* Na2HgSe2(100) surface [I4/mmm], slab thickness = 10.6 Å: LDA ionization potential 3.8 eV
* pyrite-type palladium dinitride [Pa-3], substitutional Ir impurity at the Pd site, 1 out of 16: r2SCAN (remark: doubtful) substitution energy 0.5 eV
* Sc8SiAs3Te4 [R-3m]: SG4 density of states within about 0.4 eV of the Fermi level 0.406 states/eV per atom
* TaV5W4 [P4/mmm]: PBEsol density of states within about 0.2 eV of the Fermi level 0.984 states/eV per atom
* RbCaVI2Cl4 [C2]: r2SCAN density 3.074 g/cm³, mean distance to the nearest neighbour 2.622 Å, lattice constant a 7.165 Å, lattice constant b 11.66 Å, lattice constant c 7.457 Å, β of the conventional cell 97.47 °
* AuSe6Br2 [P-1], I substituting for Br, 1 in 6: HSE06+D3(BJ) (remark: doubtful: the average over energy may be far from the value at the Fermi level itself, and can even change the other way) density of states within about 0.4 eV of the Fermi level 0.277 states/eV per atom
* Ni6Ge2Si(10-10) surface [P-62m], slab thickness = 22.2 Å: optPBE-vdW work function 5.0 eV
* Sr4Au2N [I4/mmm], neutral Au antisite on the Sr site (14-fold site), 35-atom cell, chemical potentials of the pure elements: HSE06 (remark: doubtful: it includes the strain energy of another functional's geometry) defect formation energy 0.8 eV
* gallium orthotantalate(010) surface [Pna2_1], slab thickness = 9.3 Å: HSE06 calculated smallest direct gap 4.930 eV
* BaZnGa [P6_3/mmc]: HSE06 (remark: doubtful: it includes the strain energy of another functional's geometry) energy of formation -0.3 eV per atom
* hexagonal lanthanum sesquioxide, substitutional Er impurity at the La site, 1 out of 18: DSH calculated gap between filled and empty levels 6.542 eV, net spin moment of the cell 3 μB, largest spin moment on one atom 2.998 μB
* ScInGa2N4 [C2/m]: HSE06 calculated band gap 2.7 eV
* MgZrPtAg [F-43m]: HISS density of states within about 0.4 eV of the Fermi level 0.504 states/eV per atom
* iridium(IV) oxide [P4_2/mnm], substitutional Se impurity at the Ir site, doped with 12.5% selenium: BEEF-vdW density of states within about 0.4 eV of the Fermi level 0.510 states/eV per atom
* β-cristobalite silicon(IV) oxide [I-42d]: DD-r²SCANH calculated widest gap near the Fermi level 10.74 eV, calculated gap between filled and empty levels 10.74 eV [measured: SiO2 (amorphous): band gap = 9.3 eV (photoconductivity)]
* YNi2CuGa4 [R-3m]: PET-OMat-S (machine-learned potential) energy of formation -0.4 eV per atom
* Ta2NiS4 [P-3m1], sheet, 2 layers: rVV10 mean distance to the nearest neighbour 2.465 Å, height between the outermost atoms 21.18 Å, mean spacing of the layers 12.06 Å
* ScNiSn(110) surface [F-43m], slab thickness = 10.8 Å: LDA surface energy 1.7 J/m²
* CoNiAu2Sn8 [I4/mmm]: BLYP density of states within about 0.4 eV of the Fermi level 0.600 states/eV per atom
* Co4CuAl5 [P4/mmm], substitutional Sn impurity at the Al site (site 1 of 3), doped with 20% tin: MS2 density of states within about 0.4 eV of the Fermi level 0.429 states/eV per atom
* SrAgCrTe3(010) surface [P2_1/m], slab thickness = 8.4 Å: HSE06 ionization potential 5.0 eV
* NbCoCuIn(110) surface [F-43m], slab thickness = 8.7 Å: r2SCAN mean distance to the nearest neighbour 2.507 Å, distance between the film's outermost nuclei 6.963 Å, shortest distance between two atoms 2.412 Å
* diindium trisulfide(11-20) surface [R-3c], slab thickness = 6.6 Å: PBEsol+D3(BJ) surface energy 0.8 J/m²
* Y3Sc2InN6 [P-3m1], neutral N interstitial, 36-atom cell: PBEsol net spin moment of the cell 1 μB, largest spin moment on one atom 0.136 μB